{"compound": "reaction Ru(C6H6)(chd)* → Ru(cyclo[CCHCHCHCHCH])(chd)* + H* on Al-terminated RuAl(100) precovered with 14.9 Al per nm²", "system": "1.61 nm² cell, chd: 1,3-cyclohexadiene", "method": "optB88-vdW//rev-vdW-DF2", "remark": "the same calculation in rev-vdW-DF2 missed its lab check on clean surfaces' barriers; the layer is metastable", "activation barrier from the adsorbed reactant [eV]": 1.05, "energy of the transition state relative to the gas-phase reactant [eV]": 0.08}
{"compound": "ZrC", "space_group": "Fm-3m", "system": "Re migration by the vacancy mechanism, on Zr's site, paired with a vacancy of Zr", "method": "optB86b-vdW on r²SCAN geometries", "remark": "not checked against measurements; a lower path may be missing; activation energies built on it missed their lab check", "migration barrier (in all three dimensions) [eV]": 5.29, "top of the highest hop in which the guest moves (above the lowest guest-vacancy pair) [eV]": 5.00}
{"compound": "a-Si:H (10% H, H₁₂Si₁₀₈ cell)", "system": "reaction Si-H + H2S → Si-SH + H2 of one molecule with one Si-H bond, at one 1.5 Å bond picked for a low product, with the attacked Si bonded to 1 H and 3 Si, and the leaving H to 1 Si, at the transition state", "method": "r²SCAN+rVV10", "remark": "a learned potential made the glass", "Bader charge of the attacked Si [e]": 0.57, "Bader charge of the leaving H [e]": -0.52, "Bader charge of the molecule's S [e]": -0.31, "Bader charge of the transferred H [e]": 0.20}
{"compound": "O vacancy with 2 N in place of 2 O beside it near the interface of amorphous Al2O3 on β-Ga2O3(-201)", "system": "1.1 Å from interface 1 on the β-Ga₂O₃ side", "method": "HISS", "remark": "one site in one model; a metastable level in HSE06; the same calculation in HSE06 missed its lab check", "transition level above valence band of β-Ga2O3 (0/-1) [eV]": 4.08, "transition level above valence band of β-Ga2O3 (-1/-2) [eV]": 3.92}
{"compound": "bare Ir(111)", "system": "band of the bend of CH bonded to two C and Ir (mixed with the bend of CH bonded to two C and Pt; the 2nd highest in wavenumber of 6 such; one mode per cell) at the reacting site after the step Pt(MeCp)Me3 → Pt(MeCp)Me2* + Me*, 1.0 nm² cell", "method": "DFT-PBEsol", "remark": "not checked against measurements; other bonds also changed, which the equation doesn't show; the product may have lower forms", "infrared intensity (per cell, field normal to the surface) [km/mol]": 0.2}
{"compound": "ZrN", "space_group": "Fm-3m, #225", "system": "uniaxial tension along [111] superimposed on a constant hydrostatic tensile stress of 2 GPa, other stress components relaxed, stress and strain relative to the hydrostatic state", "method": "DFT-r2SCAN", "remark": "not checked against measurements; in r2SCAN an instability sets in before the peak", "ideal tensile strength (first peak of the true stress) [GPa]": 91.1, "engineering tensile strain at the peak stress [%]": 42.5}
{"compound": "h-BN", "space_group": "P6₃/mmc, #194", "system": "B–Be complex (B_{N}–Be_{B}), at the measured lattice, charge 0, spin 1/2, about Cs symmetry, nucleus: Be with 3 N at 1.59 to 1.92 Å, part of the defect, 2.15 Å from the atom with the most spin", "method": "PBEsol on HSE06 geometries", "isotropic ⁹Be hyperfine coupling a [MHz]": -6.12, "axial ⁹Be hyperfine coupling b (A∥ = a + 2b) [MHz]": -1.52, "net spin on the atom (in its Voronoi cell) [electrons]": 0.083}
{"compound": "hydroxylated α-Al₂O₃(0001), with 15.3 bridging OH per nm²", "system": "reaction O-H* + O-W(NtBu)2(NMe2)* → (O)2W(NtBu)2* + HNMe2 (later ligand exchange; following O-H* + W(NtBu)2(NMe2)2 → O-W(NtBu)2(NMe2)* + HNMe2; the grafted W is bonded to one O and two OH of the surface), slab area 1.37 nm² per cell", "method": "r²SCAN+rVV10", "remark": "other bonds change too", "highest occupied level of the slab (after the step, with any gaseous product gone, relative to vacuum) [eV]": -4.62, "lowest unoccupied level of the slab (after the step, with any gaseous product gone, relative to vacuum) [eV]": -2.05, "change in the cell's outward dipole (after the step, with any gaseous product gone, from the surface before the step) [e Å]": -0.01}